Crystal; Symmetry; System; Theory; Result
Al5NAs4; Imm2; on the lattice of Ga5NAs4; PET-OMat-S (machine-learned potential); frequency of the lowest Γ-point optical mode (negative values denote imaginary frequencies) -68.96 1/cm
FrAu₃S₂; P-3m1; -; PET-MAD-S 1.6 (machine-learned potential); frequency of the lowest Γ-point optical mode (negative values denote imaginary frequencies) 35.48 1/cm
MgScNi; I4mm; -; optPBE-vdW; frequency of the lowest Γ-point optical mode (negative values denote imaginary frequencies) 175.4 1/cm
MgCu₂SnSeTe₃; Cm; -; PET-MAD-S 1.6+D3(BJ) (machine-learned potential); frequency of the lowest Γ-point optical mode (negative values denote imaginary frequencies) 50.96 1/cm
ZrV₄W; F-43m; under 9 GPa pressure; HISS; frequency of the lowest Γ-point optical mode (negative values denote imaginary frequencies) 174.1 1/cm
CrIr3; Pm-3m; -1.5% biaxial strain in the (110) plane; PET-OMat-S (machine-learned potential); frequency of the lowest Γ-point optical mode (negative values denote imaginary frequencies) 111.8 1/cm
TaTi₃C₂N₂; I4/mmm; -; PET-OMAD-S (machine-learned potential); frequency of the lowest Γ-point optical mode (negative values denote imaginary frequencies) 168.4 1/cm
PtSe₂; R-3m; under 2 GPa pressure; rVV10; frequency of the lowest Γ-point optical mode (negative values denote imaginary frequencies) 158.9 1/cm
Ti₂ZrVGe₂; P-4m2; ε_biax = -1% in the (001) plane; r²SCAN; frequency of the lowest Γ-point optical mode (negative values denote imaginary frequencies) 114.0 1/cm
ordered Sr₀.₅Ca₀.₅O; I4₁/amd; -; r²SCAN; "frequency of the lowest Γ-point optical mode (negative values denote imaginary frequencies) 143.0 1/cm; average κL at 300 K 7.772 W/(m·K); κph(300 K) perpendicular to the c axis 7.728 W/(m·K); c-axis lattice thermal conductivity at 300 K 7.860 W/(m·K); lattice thermal conductivity (κxx + κyy + κzz)/3 at 300 K with one isotope per element 7.798 W/(m·K)"
InBiSb₂Se₂Te₄; Pm; -; rVV10; frequency of the lowest Γ-point optical mode (negative values denote imaginary frequencies) 32.32 1/cm
Sr2AsBr; R-3m; +3.6% biaxial strain in the (0001) plane; r²SCAN; "frequency of the lowest Γ-point optical mode (negative values denote imaginary frequencies) 59.41 1/cm; average ε∞ 5.061; long-wavelength index of refraction (isotropic average) 2.250"
AgCd2GaSe4; I-42m; -; PET-OMat-S+D3(BJ) (machine-learned potential); frequency of the lowest Γ-point optical mode (negative values denote imaginary frequencies) 27.80 1/cm
YInGaAlP4; Pm; -; GGA-PBEsol; frequency of the lowest Γ-point optical mode (negative values denote imaginary frequencies) 32.10 1/cm
ordered Zr₀.₅Ti₁.₅N; Imma; -; GGA-PBEsol; frequency of the lowest Γ-point optical mode (negative values denote imaginary frequencies) 69.90 1/cm
CaIrGaZn; R3m; -; PET-OMAD-S (machine-learned potential); frequency of the lowest Γ-point optical mode (negative values denote imaginary frequencies) 90.92 1/cm
Gd3RbNa2S6; C2/m; -; SevenNet-l3i5 (machine-learned potential); frequency of the lowest Γ-point optical mode (negative values denote imaginary frequencies) 67.81 1/cm
TaW₂Mo₅; I4/mmm; -; PET-OMat-S (machine-learned potential); frequency of the lowest Γ-point optical mode (negative values denote imaginary frequencies) 126.4 1/cm
LiSb₃O₄Br₂; Amm2; -; GGA-PBEsol; "frequency of the lowest Γ-point optical mode (negative values denote imaginary frequencies) 67.03 1/cm; average ε∞ 6.515; long-wavelength index of refraction (isotropic average) 2.552"
LaIrH₆; R-3m; under biaxial strain of +2.4% in the (11-20) plane, other dimensions fixed; GGA-PBEsol; "frequency of the lowest Γ-point optical mode (negative values denote imaginary frequencies) 58.68 1/cm; average ε∞ 7.120; long-wavelength index of refraction (isotropic average) 2.668"
CdIr₂Sn₂; P-3m1; -; HSE06; frequency of the lowest Γ-point optical mode (negative values denote imaginary frequencies) 78.41 1/cm
cubic SrCl₂; -; -; BEEF-vdW; frequency of the lowest Γ-point optical mode (negative values denote imaginary frequencies) 123.1 1/cm
CaSn₂Se₃; P-3m1; -; PET-MAD-S 1.6 (machine-learned potential); frequency of the lowest Γ-point optical mode (negative values denote imaginary frequencies) 37.72 1/cm
Hf3S2Se3Te; P3m1; -1.6% biaxial strain in the (0001) plane; rVV10; frequency of the lowest Γ-point optical mode (negative values denote imaginary frequencies) 17.64 1/cm